Calculated properties

Crystal & Case & Theory & Remark & Kinetic energy of Cl along the surface normal at t = 10.39 fs [eV] & Kinetic energy of Cl along the surface normal at t = 23.03 fs [eV] & Kinetic energy of Cl along the surface normal at t = 38.27 fs [eV] & Kinetic energy of Cl along the surface normal at t = 55.11 fs [eV] & Kinetic energy of Cl along the surface normal at t = 71.95 fs [eV] \\
\hline
initially bare cubic TaN(100), then modified (N replaced by 3 Cl: 1.3 per nm²) & recoil ejection of Cl from the surface, kick along the outward normal to the Cl atom, which has 1 Cl-Ta bond to the surface and is outermost, 0.77 nm² cell at 0 K, one trajectory after a recoil of 4.697 eV & r2SCAN molecular dynamics & the fragment may still share charge with the slab where its flight was stopped & 3.88 & 2.71 & 1.86 & 1.39 & 1.16 \\